With RPBE//r2SCAN+rVV10, we obtain for the reaction Mo(CO)6 → Mo(CO)5* + CO* on pristine (100) surface of TiN (cell footprint 1.16 nm²) (remark: r2SCAN+rVV10 missed its lab check on barriers; a higher saddle may lie on the way; an unconfirmed saddle) a ΔE‡ (from the adsorbed state) of 0.46 eV and a transition-state level, with the zero of energy at the separated reactants of 1.27 eV.
With transition-state theory on HSE06-D3(BJ)//r2SCAN+rVV10, we obtain for the reaction [C6H4N3]* + Hf(NMe2)4 → NMe2* + [C6H4N3]Hf(NMe2)3* (Hf(NMe2)4 = tetrakis(dimethylamido)hafnium) at a full inhibitor layer of benzotriazole (bound by benzotriazole + OH* → C6H4N3* + H2O; 4.2 per nm²), less one molecule per cell, on a-HfO2 (6.7 OH/nm²) (surface cell area 1.19 nm², p = 10 Pa) (remark: not checked against measurements; from a constrained structure, not a true saddle; in the adsorbed product the ligand only bridges to the surface; one patch of a glass that a learned potential made; the product can fall back, so it assumes a further step that takes 1 s; the top is only an upper limit; the top may be a constrained point on the way into the layer; the top of the way in, as none of the reaction's own was located; with estimated vibrations) a log10 of the site-normalized net reaction rate in s⁻¹ at 150 °C, with competing channels neglected of -13.4, a log10 of the site-normalized net reaction rate in s⁻¹ at 250 °C, with competing channels neglected of -12.8 and a log10 of the site-normalized net reaction rate in s⁻¹ at 350 °C, with competing channels neglected of -14.0.